{"compound": "ScInN₂", "space_group": "P3m1", "method": "GW (G0W0 from PBE)", "calculated smallest direct gap [eV]": 2.162}